HfZrSe3Te [C2/m] by r2SCAN+D3(BJ) (remark: doubtful: the gap is so narrow that the bands may be crossed or inverted) => computed band gap 0.11 eV
BiBaLiCl6 [P312] by r2SCAN => G_VRH 8.73 GPa, Young's modulus (Voigt–Reuss–Hill average) 23.45 GPa, single-crystal elastic constant C11 38.76 GPa, single-crystal elastic constant C12 21.31 GPa, single-crystal elastic constant C13 19.44 GPa, single-crystal elastic constant C33 29.07 GPa
GaAg2BaGe [P4/nmm] by PBEsol => bulk modulus B 64 GPa
CuCa2O3 [Immm], H_O (next to 1 Cu), 16.7% H substitution by HSE06 (remark: doubtful: the average over energy may be far from the value at the Fermi level itself, and can even change the other way) => N(E) within ~0.4 eV of EF 0.218 states/eV per atom
CaCu2Zn9 [P6/mmm], neutral Cu vacancy, 36-atom cell by PBEsol => N(E) within ~0.4 eV of EF 0.275 states/eV per atom
AgAl [R-3m] by LDA => N(E) within ~0.4 eV of EF 0.278 states/eV per atom
FeCoNiAl [F-43m], neutral Ni-on-Al antisite, 32-atom cell by HSE06 (remark: doubtful) => net spin magnetic moment per cell 45 μ_B
CoNaK2N6O12 [Fm-3] by LDA+U => computed largest Eg near the Fermi energy 2.570 eV, computed electronic gap between occupied and empty levels 2.570 eV